Calculated properties

Task: estimate the HSE06-D3(BJ)//r²SCAN+rVV10 result for the etch step (*O)3SiF + HCl(g) → (*O)2SiClF + *OH (HCl breaking the Si-O back bond) on α-quartz SiO2(10-10) with 7.6 vicinal silanols per nm² (1.31 nm² cell).
Answer: calculated HOMO–LUMO gap of the thin slab before the step, including surface states 7.42 eV, E_HOMO − E_vac of the slab before reaction -9.28 eV, E_LUMO − E_vac of the slab before reaction -1.86 eV, calculated energy gap E_g of the thin slab with its surface states at the transition state 6.60 eV and calculated post-reaction thin-slab bandgap (products adsorbed, surface states included) 7.26 eV

Task: estimate the HSE06-D3(BJ)//r²SCAN+rVV10 result for the etch step (*Ge)2(*GeH)GeBr + HBr(g) → (*Ge)2GeBr2 + *GeH2 (HBr breaking the Ge-Ge dimer bond) on dimerized Ge(100)-(2×1) with one terminal Ge-H bond per dimer atom (computational cell spanning 1.28 nm² in the surface plane) (remark: its k-points omit Γ, so the gap may be too wide).
Answer: calculated HOMO–LUMO gap of the thin slab before the step, including surface states 1.75 eV, E_HOMO − E_vac of the slab before reaction -5.41 eV, E_LUMO − E_vac of the slab before reaction -3.66 eV, calculated energy gap E_g of the thin slab with its surface states at the transition state 1.47 eV and calculated post-reaction thin-slab bandgap (products adsorbed, surface states included) 1.80 eV